HSE06-D3(BJ)//r2SCAN+rVV10 with a ωB97M-V cluster correction predicts that the etch step (*N)2SiF2 + HCl(g) + NH3(g) → (*N)SiClF2 + *NH + NH3(g) (HCl breaking the Si-N back bond, with NH3 as the proton's relay; once the site has reacted with 1 HF; the site also has a dative bond to *NH2) on NH$_2$/NH-terminated β-Si$_3$N$_4$(0001) (6.0 NH$_2$/nm², 6.0 NH/nm²) (periodic slab with a lateral area of 1.50 nm²) (remark: r2SCAN+rVV10 missed its lab check on barriers; a higher saddle may lie on the way; other bonds change too; the saddle covers only a later part of the step) has an activation barrier relative to the adsorbed reactants of 2.87 eV and a ΔE$_{TS}$ vs. isolated reactants of 1.31 eV.

r2SCAN on HSE06 geometries predicts that the $\mathrm{Hf_{Al}}$-$\mathrm{V_{O}}$ associate in alpha-Al$_2$O$_3$ (charge -2, spin 1/2, about C1 symmetry, nucleus: O with 4 Al at 1.88 to 1.93 Å, 3.38 Å from the atom with the most spin) (remark: the sign means little, as η is near 1) has a ¹⁷O quadrupole coupling constant of 2.01 MHz.

DFT-LDA predicts that B1-phase GaN with Mg occupying 16.7% and Ge occupying 16.7% of cation sites (zero pressure, one Ga$_{32}$Mg$_8$Ge$_8$N$_{48}$ SQS) (remark: not checked against measurements) has a cell length a of 4.192 angstrom.

DFT (PBEsol) predicts that the band of the Ge-H stretch of GeH bonded to three Ge (one mode per cell) beside the reacting site before the step AsH3(g) → AsH2* + H* (at two bonded surface atoms (bare Ge and bare Ge)) on otherwise H-covered Ge(110) (1.4 nm² cell) has an average bond length for the stretching mode of 1.558 angstrom.